DFT results

Calculations on a neutral V vacancy in V4PS8 (space group F-43m) (26-atom cell) with DFT-PBEsol yield an electronic DOS in a window of about ±0.4 eV centered on the Fermi energy of 0.547 states/eV per atom, a spin polarization ratio near the Fermi energy of -9.46 %, a total spin magnetic moment of the cell of 2.852 μB and a largest local spin magnetic moment μ_spin of 0.544 μB.
Calculations on v_Fe⁰ in Co₃Fe (space group P4/nmm, no. 129) (32-atom cell) with DFT-PBEsol yield an electronic DOS in a window of about ±0.4 eV centered on the Fermi energy of 1.089 states/eV per atom, a spin polarization ratio near the Fermi energy of -64.37 %, a total spin magnetic moment of the cell of 59.2 μB and a largest local spin magnetic moment μ_spin of 2.699 μB.
With DFT-r2SCAN, we obtain for Ru substituting for Pt (site 3 of 4) in TiPt4Pd3Si8 (space group Pm) (1 in 8) an electronic DOS in a window of about ±0.4 eV centered on the Fermi energy of 0.350 states/eV per atom.
Calculations on Sn substituting for Mn in MnNiF6 (space group R-3) (1 in 4) with optB88-vdW yield a substitutional energy of 0.5 eV.
With TM, we obtain for Ag₂Au₄Ca (space group I4/mmm, no. 139) an electronic DOS in a window of about ±0.4 eV centered on the Fermi energy of 0.335 states/eV per atom.
Calculations on WBaN₃(010) (space group C2/m, no. 12) (7.7 Å film) with TASK yield an E_vac − E_CBM of 1.0 eV.
Calculations on Nᵢ⁰ in La₄CaTe₅ (space group I4/m, no. 87) (30-atom cell) with r2SCAN+D3(BJ)-ATM yield an electronic DOS in a window of about ±0.4 eV centered on the Fermi energy of 0.492 states/eV per atom.
Calculations on GaAlTl₂Se₄ (space group I-42m, no. 121) with DFT-HSE06 yield a formation energy from the elements of -0.8 eV per atom.
Calculations on a neutral O vacancy in SrCuTeO6 (space group P312) (27-atom cell) with DFT-PBEsol yield an electronic DOS in a window of about ±0.4 eV centered on the Fermi energy of 0.260 states/eV per atom, a spin polarization ratio near the Fermi energy of 31.43 %, a total spin magnetic moment of the cell of 3 μB and a largest local spin magnetic moment μ_spin of 0.816 μB.
With MS2, we obtain for lead(IV) sulfide (PbS₂) (space group Pa-3, no. 205) (remark: doubtful: it includes the strain energy of another functional's geometry) a formation energy from the elements of -0.3 eV per atom.
With DFT-HSE06, we obtain for a slab cut parallel to the (11-20) plane of palladium diselenide (PdSe₂) (about 8 Å thick, with Sn for the outermost Pd) an electronic DOS in a window of about ±0.2 eV centered on the Fermi energy of 0.156 states/eV per atom.
Calculations on Bi_S in La₂SrS₂F₄ (space group I4/mmm, no. 139) (1 in 8) with DFT-r2SCAN yield a substitutional energy of 5.1 eV.
Calculations on a 2D sheet of Ga₃InTeSe₃ (space group Cm, no. 8) (2 layers) with SCAN+rVV10 (remark: doubtful) yield an E_vac − E_CBM of 4.4 eV.
With DFT-r2SCAN, we obtain for rutile VO2 (space group P42/mnm) a unit-cell parameter a of 4.540 Å, a c of 2.831 Å, a crystallographic density D_x of 4.721 g/cm3, a mean nearest-neighbour (NN) spacing of 1.910 Å and a minimum nearest-neighbour distance of 1.910 Å. Experimentally, VO2 (P42/mnm) has a = 4.53, c = 2.869 Å (rutile, tetragonal high-temperature phase) and a density of 4.65 g/cm³ (tetragonal, theoretical density).
Calculations on a slab cut parallel to the (001) plane of MoTaB (about 8 Å thick (on the ordered crystal's own axes)) with DFT-r2SCAN yield an electronic DOS in a window of about ±0.2 eV centered on the Fermi energy of 0.642 states/eV per atom.
Calculations on GeSi₃C (space group R3m, no. 160) with HSEsol yield an electronic DOS in a window of about ±0.4 eV centered on the Fermi energy of 0.059 states/eV per atom.